{"formula": "Y4Zn4AlPb", "sg": "P4/m", "xc": "PET-OMat-S (machine-learned potential)", "formation energy per atom [eV atom⁻¹]": -0.43}
{"formula": "orthorhombic Al12 Rh1 Ru1", "sg": "Amm2", "case": "neutral Rh self-interstitial (Rh_i), 28-atom cell, from the pure elements", "xc": "vdW-DF-C09", "remark": "doubtful: it includes the strain energy of another functional's geometry", "defect formation enthalpy ΔH_f [eV]": -0.78}
{"formula": "monoclinic Au2 Cu3 In1 Sn6", "sg": "Cm", "case": "neutral vacancy on the Sn sublattice (V_Sn) (next to 2 Au, 3 Cu, 1 In and 3 Sn), 36-atom cell, from the pure elements", "xc": "HSE06", "remark": "doubtful: it includes the strain energy of another functional's geometry", "defect formation enthalpy ΔH_f [eV]": 0.13}
{"formula": "monoclinic Mo1 N6 Ta2 W3", "sg": "Cm", "case": "neutral vacancy on the N sublattice (V_N) (next to 1 Ta and 5 W), 36-atom cell", "xc": "HSE06", "density of states N(E) averaged over approximately E_F ± 0.4 eV [states/eV per atom]": 0.302}
{"formula": "hexagonal Si3 Y5", "sg": "P6_3/mcm", "case": "K-for-Y substitution (K_Y) (15-fold site), 1 in 20", "xc": "r2SCAN", "substitution energy [eV]": 2.67}
{"formula": "NaO", "sg": "Cmce", "case": "neutral Na vacancy, 32-atom cell, O-rich", "xc": "r2SCAN+D3(BJ)", "defect formation enthalpy ΔH_f [eV]": 0.61}
{"formula": "monoclinic B2 Mo1 Ni1", "sg": "P2_1/m", "case": "(010) face, 9.1 Å film", "xc": "mBEEF", "work function [eV]": 5.03}
{"formula": "orthorhombic Si3 Zr5", "sg": "Fmmm", "case": "Al-for-Si substitution (Al_Si) (9-fold site), 1 in 12", "xc": "PBEsol", "density of states N(E) averaged over approximately E_F ± 0.4 eV [states/eV per atom]": 0.940}
{"formula": "tetragonal Mg2 Si1 Sn1 Sr1", "sg": "I4mm", "case": "Ga-for-Sn substitution (Ga_Sn), 1 in 5", "xc": "MACE-MPA-0 (machine-learned potential)", "substitution energy [eV]": 0.14}
{"formula": "tetragonal B1 Ir4 Mg2 Sc2", "sg": "I4/mmm", "case": "(101) face, 18.7 Å film", "xc": "PBEsol", "density of states N(E) averaged over approximately E_F ± 0.2 eV [states/eV per atom]": 0.259}
{"formula": "hexagonal Ba3 C3 N3 Rh1", "sg": "P6_3/m", "case": "(0001) face, 11.5 Å film", "xc": "HISS", "computed minimum direct band gap [eV]": 0.467}
{"formula": "orthorhombic Ca1 H4 Pt1", "sg": "Immm", "case": "(100) face, 7.7 Å film", "xc": "HSE06", "computed band gap E_g [eV]": 2.61}